First-principles data

wurtzite beryllium oxide in P6_3mc, As atom occupying an O lattice site (As_O), neutral charge state, 1 unpaired electron, defect concentration 1 × 10²⁰ cm⁻³ by PBEsol (partly with r²SCAN force constants) + T-matrix and Boltzmann transport (remark: the same calculation in r2SCAN missed its lab check; leaves out scattering by the defect's spin or reorientation; from a small supercell, whose images affect the defect strongly; rough, as an atom is too loosely held to be harmonic) -> average rate of phonon scattering by defects at 3 THz 46 ns⁻¹, average rate of phonon scattering by defects at 4 THz 100 ns⁻¹, average rate of phonon scattering by defects at 6 THz 260 ns⁻¹, average rate of phonon scattering by defects at 8 THz 140 ns⁻¹, average rate of phonon scattering by defects at 12 THz 160 ns⁻¹, average rate of phonon scattering by defects at 16 THz 180 ns⁻¹
indium gallium zinc oxide in R3m, Li atom occupying an In lattice site (Li_In), ordered approximant, net defect charge -2 e, 1×10²⁶ defects/m³, e-ph scattering omitted by HSE06 (partly with r²SCAN force constants) + T-matrix and Boltzmann transport (remark: the same calculation in r2SCAN missed its lab check on dopants that give free carriers; the defect's scattering is probably a little low; the real, disordered material conducts heat much less well; rough, as an atom is too loosely held to be harmonic) -> average rate of phonon scattering by defects at 4 THz 110 ns⁻¹
3C-silicon carbide in F-43m, Fe atom occupying a C lattice site (Fe_C), 1 × 10²⁰ defects per cm³ in the +3 charge state, 3 unpaired spins each, iron displaced to an interstitial-like position next to its vacated site, excluding scattering by free carriers by PBEsol (partly with r²SCAN force constants) + T-matrix and Boltzmann transport (remark: the same calculation in r2SCAN missed its lab check on dopants that give free carriers; the defect's scattering is probably a little low; leaves out scattering by the defect's spin or reorientation; from a small supercell, whose images affect the defect strongly) -> average rate of phonon scattering by defects at 2 THz 0.97 ns⁻¹, average rate of phonon scattering by defects at 3 THz 9.9 ns⁻¹, average rate of phonon scattering by defects at 4 THz 200 ns⁻¹, average rate of phonon scattering by defects at 6 THz 200 ns⁻¹, average rate of phonon scattering by defects at 8 THz 210 ns⁻¹, average rate of phonon scattering by defects at 12 THz 180 ns⁻¹
cubic boron arsenide, Mo at an interstitial site (Mo_i), neutral point defects, number density 1·10²⁰ cm⁻³ by HSE06 (partly with r²SCAN force constants) + T-matrix and Boltzmann transport (remark: the same calculation in r2SCAN missed its lab check; from a small supercell, whose images affect the defect strongly) -> average rate of phonon scattering by defects at 1.5 THz 2.3 ns⁻¹, average rate of phonon scattering by defects at 2 THz 11 ns⁻¹, average rate of phonon scattering by defects at 3 THz 330 ns⁻¹, average rate of phonon scattering by defects at 4 THz 170 ns⁻¹, average rate of phonon scattering by defects at 6 THz 140 ns⁻¹, average rate of phonon scattering by defects at 8 THz 130 ns⁻¹
zinc-blende GaP in F-43m, interstitial As, charge -1, no free-carrier scattering, 1e20 defects/cm³ by HSE06 (partly with r²SCAN force constants) + T-matrix and Boltzmann transport (remark: the same calculation in r2SCAN missed its lab check on dopants that give free carriers; the defect's scattering is probably a little low; from a small supercell, whose images affect the defect strongly) -> average rate of phonon scattering by defects at 0.5 THz 0.13 ns⁻¹, average rate of phonon scattering by defects at 1 THz 3.9 ns⁻¹, average rate of phonon scattering by defects at 1.5 THz 92 ns⁻¹, average rate of phonon scattering by defects at 2 THz 190 ns⁻¹, average rate of phonon scattering by defects at 3 THz 100 ns⁻¹